Calculated properties

the Ru(10-10) surface carrying 4.4 adsorbed chlorine atoms per nm², with no termination before adsorption (0.92 nm² supercell) was studied in r²SCAN+rVV10 (remark: its electronic state is in doubt; r2SCAN+rVV10's magnetism here may be an artefact), where its number of broken back bonds per cell equals 0. the Ag(111) surface carrying 10.4 adsorbed oxygen atoms per nm², with no termination before adsorption (0.86 nm² supercell) was studied in r²SCAN+rVV10 (remark: a rebuilt layer, which a real surface needn't reach), where its number of broken back bonds per cell equals 30. Within r²SCAN+rVV10, reconstructed hydroxylated hexagonal La2O3(0001) (OH-terminated) with 7.5 OH/nm² replaced by Br (1.20 nm² supercell) (remark: a rebuilt layer, which a real surface needn't reach) is found to have a number of broken back bonds per cell of 14. Within r²SCAN+rVV10, F-passivated Si(111) slab, one F per top Si atom, with 3.5 F per square nanometre adsorbed on it (1.15 nm² supercell) (remark: a rebuilt layer, which a real surface needn't reach) is found to have a number of broken back bonds per cell of 7. Within r²SCAN+rVV10, GaN(0001), with NH2 on three in four of the top Ga atoms and NH3 on the rest, after adsorbing 1.0 HCl per nm² (1.05 nm² cell) (remark: a rebuilt layer, which a real surface needn't reach; the polar slab has an unscreened field) is found to have a number of broken back bonds per cell of 3. Br-substituted α-Al2O3(1-102) (initially bare, 6.6 O replaced per nm², 2 Br per replaced O) (1.22 nm² supercell) was studied in r²SCAN+rVV10 (remark: a rebuilt layer, which a real surface needn't reach), where its number of broken back bonds per cell equals 28. Within r²SCAN+rVV10, the initially clean α-MoO3(010) surface after adsorption of 5.4 HBr molecules per nm² (1.29 nm² supercell) (remark: a rebuilt layer, which a real surface needn't reach; the slab may be too thin) is found to have a number of broken back bonds per cell of 7. H-covered NbN(100) at a coverage of 5.2 H atoms/nm², starting from the clean surface (0.78 nm² supercell) was studied in r²SCAN+rVV10 (remark: a rebuilt layer, which a real surface needn't reach), where its number of broken back bonds per cell equals 3. the W(110) surface carrying 14.2 adsorbed sulfur atoms per nm², with no termination before adsorption (0.85 nm² supercell) was studied in r²SCAN+rVV10 (remark: a rebuilt layer, which a real surface needn't reach), where its number of broken back bonds per cell equals 6. SrO-terminated tetragonal SrTiO3(001), initially clean, with 5.0 HCl nm⁻² adsorbed (1.21 nm² supercell) was studied in r²SCAN+rVV10 (remark: a rebuilt layer, which a real surface needn't reach), where its number of broken back bonds per cell equals 12. diamond(100)-(2×1):H (one H on each dimer atom) with 4.0 HF/nm² adsorbed (1.01 nm² supercell) was studied in r²SCAN+rVV10 (remark: a rebuilt layer, which a real surface needn't reach), where its number of broken back bonds per cell equals 1. F-covered HfN(100) at a coverage of 29.4 F atoms/nm², starting from the clean surface (0.81 nm² supercell) was studied in r²SCAN+rVV10 (remark: a rebuilt layer, which a real surface needn't reach; the slab may be too thin), where its number of broken back bonds per cell equals 34.